Computed values

| formula | space group | method | result |
|---|---|---|---|
| Ge1 Mn1 O6 Ti2 | #146 | r²SCAN+U | MFP above which phonons contribute half of κL at 300 K from the Boltzmann transport equation with r²SCAN+U 6.4 nm; 4-phonon to total scattering rate ratio τ_4ph⁻¹/τ_tot⁻¹ for heat-carrying modes (phonon BTE, r2SCAN+U, 300 K) 12.0 % |
| OsBeGe | I4mm | r²SCAN | E_form -0.19 eV atom⁻¹ |
| Hg1 O8 Sm1 W2 | #2 | r²SCAN+rVV10 | crystal density 6.68 g cm⁻³ |
| O2 Sn1 Zn1 | #14 | r²SCAN with independent particles and HSE06's gap | constringence 11.9; difference in optical absorption threshold between polarizations 0.51 eV; high-frequency dielectric constant ε∞ in the independent-particle approximation 4.45; maximum theoretical power conversion efficiency (PCE) of a solar absorber layer 500 nm thick 2.1 %; α(589 nm) 0.00 per μm |
| Si11As4 | P-3m1 | HSE06 | theoretical band gap Eg 1.08 eV |
| H6 Ru2 Sr1 | #227 | HSE06 | magnetic moment per atom 0.00 Bohr magnetons per atom |
| VO2F | P63/m | HSE06, on the structure from r²SCAN | ion-clamped dielectric constant from the HSE06 hybrid functional 3.01 |
| Al1 Li1 S4 Si1 | #20 | r²SCAN+rVV10 | G-modulus 18 GPa; Young's modulus of elasticity 47 GPa |
| Mn6Sc2S9 | P-31m | r²SCAN | E_form -1.39 eV atom⁻¹ |
| ordered Ga0.75Al0.25N | #31 | r²SCAN | magnetic moment per atom 0.00 Bohr magnetons per atom |
| Ba1 La1 N3 Nb2 O3 | #146 | HSE06 | theoretical Eg^dir 2.00 eV; theoretical energy gap including spin-orbit interaction 1.94 eV; crystal density 6.74 g cm⁻³; signed distance to the hull of all other phases (positive above) 51 meV/atom |
| Zr4Mo3Re2Tc3 | P-6m2 | r²SCAN | E_form -0.27 eV atom⁻¹ |